DFT results

Q: What does r2SCAN meta-GGA give for an O atom (bonded to 1 In, 1 Ga and 1 Zn; 3.81 Å from the defect) at interstitial H (charge +1; as a hydroxyl; nearest metals Ga at 2.4 Å, In at 2.7 Å, Ga at 2.8 Å, Zn at 2.9 Å and Ga at 2.9 Å) in a-InGaZnO4 (low density, 5.53 g/cc) (remark: such values missed their lab check; a learned potential made the glass)?
A: The C_Q(¹⁷O) is -4.54 MHz and the EFG tensor asymmetry is 0.69.

Q: What does r²SCAN+rVV10 give for the reaction P(SiH3)3(g) + Cl* → P(SiH3)2* + SiH3Cl(g) (exchange with a surface group; the two bonds swap partners) at a surface Ge atom on (2×1) phase of Cl-covered Ge(001) (2.56 nm² cell)?
A: The P-Ge internuclear distance across the new bond in the optimized product structure is 2.32 Å.